First-principles data

The initial uptake of MoO2Cl2 after the inhibitor acetylacetone (enol) (100 Pa; a layer with a one-molecule gap in each cell wherever it stays) on pair of bare Co(0001) and, as its reference, amorphous HfO2 with 6.7 OH/nm² (partial pressure of the precursor: 10 Pa) was studied in transition-state theory on rev-vdW-DF2//r2SCAN+rVV10 (no better than guessing on published processes) (remark: this method missed its lab check on sticking probabilities; first steps on ideal surfaces, not a film's selectivity; one patch of a glass that a learned potential made; this approach missed its lab check on selectivity; uptake on Co(0001) may be too high; uptake on HfO2 is rough), where its log10[uptake rate on Co(0001) / uptake rate on HfO2] at 250 °C equals 0.9.